DFT results

[HSE06] HfO2 (space group P42/nmc), Li on Hf's site (remark: a further charge may be stable): highest stable charge q = 2 e, lowest stable charge state q = -3 e
[r2SCAN with HSE06 band edges] Si2CN4 (space group Aea2, #41), Pt(i) (remark: a lower state may be missing; a further charge may be stable): highest stable charge q = 2 e
[DD-RSH-CAM] B-Ta2O5, Ti(Ta) (remark: a further charge may be stable; this method missed its lab check): highest stable charge q = 1 e, lowest stable charge state q = -2 e
[DD-RSH-CAM] ordered AlSb₀.₅As₀.₅ (space group P4̄m2), substitutional bismuth on the aluminum site, ordered phase of the alloy (remark: a further charge may be stable; a charge may not be stable): highest stable charge q = 2 e
[r2SCAN with HSE06 band edges] MgAl2O4 spinel (space group Fd-3m), K on Mg's site (remark: a further charge may be stable; this method missed its lab check): highest stable charge q = 0.00 e, lowest stable charge state q = -1 e
[HSE06] ordered inverse spinel Zn2SnO4 (space group P4122, #91), W(Sn) (remark: a further charge may be stable): highest stable charge q = 2 e, lowest stable charge state q = 0.00 e
[DD-RSH-CAM] GaAs, Sn(As) (remark: this method missed its lab check): highest stable charge q = 1 e, lowest stable charge state q = -1 e